DFT results

otherwise hydrogen-terminated Si(110) surface, reaction SiCl4(g) → SiCl3* + Cl* (dissociative adsorption) at two top atoms that surface each other across a trough (bare Si and bare Si), A = 1.25 nm² per surface cell; r2SCAN+rVV10 (remark: this method missed its lab check on barriers); activation energy with respect to the adsorbed reactant: 0.66 eV; relative energy of the transition state (zero = separated reactants): 0.34 eV; Ea,rev: 2.55 eV; overall reaction barrier, maximum energy rise from any state to a subsequent state: 0.66 eV
methylated amorphous SiO2 as a model for SiOCH, with 2.8 Si–CH3 nm⁻² and 1.4 OH nm⁻², reaction O-H* + Ru(EtCp)(NC4H4) → O-Ru(NC4H4)* + EtCpH (Ru(EtCp)(NC4H4) = (ethylcyclopentadienyl)(pyrrolyl)ruthenium), A = 1.45 nm² per cell; rev-vdW-DF2//r2SCAN+rVV10 (remark: r2SCAN+rVV10 missed its lab check on barriers; a lower path may exist; one patch of a glass that a learned potential made; the slab may have a lower form); energy barrier with respect to the adsorbed state: 2.33 eV; ΔETS (vs. separated reactants): 1.31 eV